Simulation summary

1. PtB2S4O16 (P-1): r2SCAN+rVV10 and r2SCAN electron Frohlich coupling 9.83, hole Frohlich coupling 10.3, mean longitudinal polar phonon 108 meV
2. BiBaO2I (Cmcm): r²SCAN electron Frohlich coupling 2.72, electron polaron binding 93 meV, electron polaron mass 1.4 m_e, hole Frohlich coupling 5.78, mean longitudinal polar phonon 35 meV
3. AgInTe2 (Pna21): r2SCAN+rVV10 and r2SCAN electron Frohlich coupling 0.150, electron polaron binding 3.0 meV, electron polaron mass 0.072 m_e, hole Frohlich coupling 0.363, hole polaron binding 7.3 meV, mean longitudinal polar phonon 20 meV
4. BaCaBO3F (Cm): r²SCAN electron Frohlich coupling 3.98, electron polaron binding 179 meV, electron polaron mass 1.4 m_e, hole Frohlich coupling 9.67, mean longitudinal polar phonon 43 meV
5. Bi2S3 (R-3m): r2SCAN+rVV10 and r2SCAN electron Frohlich coupling 0.755, electron polaron binding 21 meV, electron polaron mass 0.28 m_e, hole Frohlich coupling 1.17, hole polaron binding 34 meV, hole polaron mass 0.84 m_e
6. indium molybdenum oxide In2MoO6 (P42/mnm): r²SCAN electron Frohlich coupling 1.74, electron polaron binding 135 meV, electron polaron mass 0.97 m_e, hole Frohlich coupling 2.89, hole polaron binding 230 meV, hole polaron mass 3.8 m_e
7. Mg2RuH4 (Cmcm): r²SCAN electron Frohlich coupling 1.44, electron polaron binding 69 meV, electron polaron mass 1.1 m_e, hole Frohlich coupling 1.17, hole polaron binding 56 meV, hole polaron mass 0.65 m_e
8. NbN (I41md): r²SCAN electron Frohlich coupling 0.055, electron polaron binding 3.7 meV, electron polaron mass 0.52 m_e, hole Frohlich coupling 0.067, hole polaron binding 4.5 meV, hole polaron mass 0.89 m_e
9. MgSe (R3m): r2SCAN+rVV10 and r2SCAN electron Frohlich coupling 0.706, electron polaron binding 30 meV, electron polaron mass 0.24 m_e, hole Frohlich coupling 1.77, hole polaron binding 77 meV, hole polaron mass 2.0 m_e
10. KScO2 (R-3m): r²SCAN electron Frohlich coupling 2.70, electron polaron binding 200 meV, electron polaron mass 1.5 m_e, hole Frohlich coupling 3.67, hole polaron binding 272 meV, hole polaron mass 4.5 m_e
11. Sc2Se2S (Immm): r²SCAN electron Frohlich coupling 0.960, electron polaron binding 39 meV, electron polaron mass 0.57 m_e, hole Frohlich coupling 0.810, hole polaron binding 33 meV, hole polaron mass 0.40 m_e
12. SrGeOS2 (P212121): r²SCAN electron Frohlich coupling 2.23, electron polaron binding 69 meV, electron polaron mass 0.67 m_e, hole Frohlich coupling 4.09, hole polaron binding 129 meV, mean longitudinal polar phonon 30 meV